First-principles data

RhO2 (P42/mnm), neutral Rh vacancy, 24-atom cell by DFT-PBEsol → average outward relaxation of the first-neighbor shell around the defect 0.074 angstrom, maximum change in position of a host atom 0.105 angstrom
Cl6 K2 Pd1 (Fm-3m, cubic), Se incorporated on the Cl sublattice, 1 in 24 by DFT-PBE (remark: doubtful) → net μ_spin per cell 1 μB, highest spin magnetic moment among all atomic sites 0.577 μB
Mn1 Ni2 P2 Sc1 (Pmc2_1, orthorhombic) by DFT (r2SCAN) → net magnetization 0.7 μ_B/atom
Al1 N6 Sc5 (C2/m, monoclinic) by DFT-PBE → lattice parameter a 16.33 angstrom, b-axis length 3.148 angstrom, lattice parameter c 5.469 angstrom
KNaSe (F-43m) by DFT-PBE → volumetric mass density 2.371 g cm⁻³, mean nearest-neighbour distance 3.178 angstrom, mean interatomic distance between potassium and its 4 nearest neighbouring atoms 3.178 angstrom, mean interatomic distance between sodium and its 4 nearest neighbouring atoms 3.178 angstrom
Co1 P1 Zr2(010) surface (P2_1/m, monoclinic), 5.5 Å film by DFT (LDA) (remark: doubtful: it includes the strain energy of another functional's geometry) → specific surface energy 2.3 J/m²
Mg3Zn5S8 (Pm) by DFT-PBE (remark: doubtful: it includes the strain energy of another functional's geometry) → E_form -1.0 eV per atom
TiWC (P3m1), (11-20) surface, 6.0 Å film by DFT-PBEsol (remark: doubtful: it includes the strain energy of another functional's geometry) → specific surface energy 3.6 J/m²
Bi1 Zn1 (Pbca, orthorhombic) by AM05 → electronic DOS in a window of about ±0.4 eV centered on the Fermi energy 0.134 states/eV per atom
zinc-blende GaBi(110) surface (F-43m, cubic), 9.0 Å film by DFT-PBEsol (remark: doubtful: the gap is so narrow that the bands may be crossed or inverted) → calculated lowest direct bandgap 0.201 eV
beta-tin Si(001) surface, 7.9 Å film by DFT (r2SCAN) → electronic DOS in a window of about ±0.4 eV centered on the Fermi energy 0.374 states/eV per atom
ZrBr4 (P2/c) by DFT (LDA) (remark: doubtful: it includes the strain energy of another functional's geometry) → E_form -1.7 eV per atom [measured: ZrBr4 (Pa-3): formation enthalpy -760.7 kJ/mol (single crystal, 298.15 K, solution calorimetry)]
ordered SnS1.25Se0.75 (Pm, monoclinic), sheet, 1 layer by PBE+D3(BJ) (remark: doubtful) → VBM depth below vacuum 6.1 eV
Cu1 Ni1(11-20) surface (P-6m2, hexagonal), 7.4 Å film by optB88-vdW → vacuum work function 4.4 eV
ordered AlP0.75Sb0.25 (R3m, rhombohedral) by DFT-PBEsol → lattice parameter a 3.978 angstrom, lattice parameter c 39.21 angstrom, volumetric mass density 2.990 g cm⁻³, mean nearest-neighbour distance 2.398 angstrom, separation of the closest pair of atoms 2.363 angstrom
corundum-type In2O3(10-11) surface (R-3c, rhombohedral), 6.9 Å film by DFT-PBE → calculated band-gap energy 1.6 eV [measured: bulk In2O3 (corundum type, R-3c): band gap 3.0 eV (approximate)]